- rhombohedral BaTiO₃, Zn replacing Ba: r²SCAN net atomic charge of Zn from Bader analysis, defect charge state +4 1.43 e, net atomic charge of Zn from Bader analysis, defect charge state +2 1.37 e, net atomic charge of Zn from Bader analysis, defect charge state 0 1.33 e